formula & symmetry & system & method & remark & result \\
\hline
CuPt$_{9}$CsSiAs$_{2}$ & Amm2, no. 38 & - & r2SCAN & - & Drude plasma frequency calculated with r2SCAN 2.72 eV; r2SCAN resistivity of a square wire of width 8 nm at 300 K 57.8 uOhm cm; electrical resistivity due to phonon scattering at 77 K, calculated with Ziman's formula and the r2SCAN functional 12.72 uOhm cm; Drude mean free time of electrons at 300 K from the r2SCAN functional 10.1 fs; phonon-limited temperature coefficient of resistivity α (r2SCAN, 300 K) 0.350 % per K; electrical resistivity anisotropy ratio (max/min) 11.75 \\
Ga$_{2}$Mn$_{6}$Ba$_{3}$KAs$_{8}$ & P$\bar{3}$m1, no. 164 & (01$\bar{1}$1) facet & r2SCAN & - & ionization energy 3.3 eV \\
CsCl-type MoTa & - & - & r2SCAN & - & crystallographic density D$_{x}$ 13.83 g/cm^3; formation energy with respect to competing phases -8 meV/atom; E$_{coh}$ 6.99 eV/atom; electronic DOS g(E$_{F}$) 0.57 per eV per atom \\
Be$_{2}$LiBO$_{4}$ & Pc, no. 7 & - & r2SCAN & - & formation energy with respect to competing phases 41 meV/atom \\
Ge$_{6}$W$_{8}$Mo$_{3}$As$_{6}$Te$_{5}$Se$_{2}$S$_{15}$ & P3, no. 143 & - & r2SCAN+rVV10 & - & atomic volume 22 Å³ per atom \\
Re2Fe3Si8 & I41/a & - & HSE06 & - & calculated band gap 1.7 eV \\
PtSiS$_{3}$ & C2/m, no. 12 & wavelength: 355, thickness: 2000, diameter: 50, bias: 3, gap: HSE06, bands: semilocal & a photodiode's simulation (drift-diffusion, with HSE06's gap and AMSET on r2SCAN's bands) & - & photodiode f$_{3dB}$ 8.05 GHz; QE at 355 nm 100 %; bandwidth-efficiency product (BEP) 8.05 GHz; saturation current density J$_{sat}$ 315.0 A/cm² \\
Bi$_{3}$Rh$_{2}$CoHf$_{3}$ & Pnma, no. 62 & (001) facet & r2SCAN & - & specific surface energy 0.9 J/m^2 \\
BeSiO3 & Ibam & temperature: 300 & HSE06 & - & HSE06 BTE lattice thermal conductivity κ$_{L}$ in the best-conducting direction at 300 K 37.13 W/(m·K); isotopically pure mean κ$_{L}$ at 300 K (HSE06, BTE) 30.71 W/(m·K); relative contribution of four-phonon processes to the scattering of heat-carrying modes at 300 K, from the Boltzmann transport equation with HSE06 9.7 %; phonon MFP at 50% of cumulative κ$_{L}$ at 300 K from the HSE06 Boltzmann transport equation 101.3 nm; aa component of the lattice thermal conductivity tensor at 300 K (phonon Boltzmann equation, DFT-HSE06) 37.13 W/(m·K); b-axis lattice thermal conductivity at 300 K (HSE06, phonon BTE) 26.03 W/(m·K) \\
RbAg3Au2 & P6/mmm & - & r2SCAN & - & magnetization M 0.0 μB/atom \\
IrRu$_{2}$ReSi$_{6}$ & Pbcn, no. 60 & - & r2SCAN & - & crystallographic density D$_{x}$ 8.86 g/cm^3; formation energy with respect to competing phases 89 meV/atom; E$_{coh}$ 6.03 eV/atom \\
BiLa$_{2}$Rb$_{4}$SbF$_{16}$ & P1, no. 1 & - & r2SCAN & - & magnetization M 0.0 μB/atom \\
RuAs$_{4}$ & C2/c, no. 15 & wavelength: 980, thickness: 1000, diameter: 20, bias: 1, gap: HSE06, bands: hse06 & AMSET (on HSE06's bands) & - & electron drift mobility in the photodiode 473.5 cm²/(V s); mobility μ$_{p}$ of holes in the photodiode material 593.5 cm²/(V s) \\
BiLaSr$_{4}$Te$_{4}$ & I4/m, no. 87 & - & r2SCAN & - & bulk modulus K 37 GPa \\
GaYO$_{3}$ & P6$_{3}$cm, no. 185 & - & a learned potential, Reuss's bound at 300 K, on a structure that the potential relaxed and DFT didn't & - & bulk modulus in the Reuss approximation at 300 K computed with a machine-learned force field 169.4 GPa \\
Hf2Al5Si & P-4m2 & (111) surface & r2SCAN & - & specific surface energy 1.7 J/m^2 \\
RhTe & P6$_{3}$/mmc, no. 194 & - & vdW-DF-cx & - & crystallographic density D$_{x}$ 9.71 g/cm^3; formation energy with respect to competing phases 48 meV/atom; electronic DOS g(E$_{F}$) 0.59 per eV per atom \\
RhMg$_{2}$As & P6$_{3}$/mmc, no. 194 & - & r2SCAN & - & atomic volume 17 Å³ per atom \\
BaSrCu2As2 & P-3m1 & (01-12) surface & r2SCAN & - & specific surface energy 0.7 J/m^2 \\
AuIr$_{9}$Zr$_{6}$Hf$_{4}$Ge$_{2}$Sb$_{8}$ & Cm, no. 8 & (35$\bar{1}$) facet & r2SCAN+rVV10 & may be polar & specific surface energy 2.0 J/m^2 \\
Bi$_{2}$S$_{3}$ & P6$_{3}$mc, no. 186 & (0001) facet & r2SCAN+rVV10 & - & specific surface energy 0.1 J/m^2 \\
SnIn$_{5}$O$_{8}$ & F$\bar{4}$3m, no. 216 & (211) facet & r2SCAN+rVV10 & perhaps lowered by a distortion & specific surface energy 0.7 J/m^2 \\
Ga$_{2}$Cu$_{2}$Co & I4/mmm, no. 139 & - & r2SCAN & - & E$_{f}$ -0.1 eV/atom \\
Fe$_{5}$O$_{8}$ & P4$_{3}$2$_{1}$2, no. 96 & - & r2SCAN+U & - & calculated band gap 0.2 eV \\
Cd$_{4}$MgS$_{5}$ & I$\bar{4}$, no. 82 & - & DD-r2SCANH with spin-orbit coupling & - & calculated band gap 3.2 eV \\
MnCeO$_{3}$ & Pnma, no. 62 & (120) facet & r2SCAN & - & work function Φ 3.4 eV \\
InBO$_{2}$ & P$\bar{6}$m2, no. 187 & - & r2SCAN+rVV10 & - & atomic volume 15 Å³ per atom \\
SbSe$_{2}$ & C2/m, no. 12 & - & HSE06, on the structure from r2SCAN+rVV10, of the electrons alone, at long wavelengths & - & HSE06-calculated refractive-index anisotropy Δn 1.177; refractive index n (HSE06) 3.649 \\
ZnPt2O5 & Pmn21 & - & PBEsol & - & crystallographic density D$_{x}$ 10.28 g/cm^3; formation energy with respect to competing phases 15 meV/atom \\
La2Bi2Ti3O12 & Aea2 & - & r2SCANh & - & calculated direct gap E$_{g}$^dir 3.44 eV; calculated band gap in the presence of spin-orbit coupling 3.39 eV; crystallographic density D$_{x}$ 7.05 g/cm^3; formation energy with respect to competing phases -11 meV/atom \\
Zr3TiNb4O12N4 & P1 & - & HSE06, of the electrons alone, at long wavelengths & - & birefringence 0.231; optical index n 2.549 \\
Au$_{2}$Ca & Imma, no. 74 & - & r2SCAN & - & r2SCAN resistivity of a square wire of width 8 nm at 300 K 21.9 uOhm cm \\